Calculations on the transition state of the gas-phase oxidative addition Ir(acac)(CO) + N2H4 → Ir(acac)(NH2)2(CO) (singlet path; acac: acetylacetonate) with ωB97X-D3(BJ) (remark: spin-contaminated) yield a magnitude of the imaginary frequency of 1364 cm-1, a total Hirshfeld charge on the first reactant's atoms of -0.10 e and a magnitude of the net spin population on the first reactant's atoms of 0.42.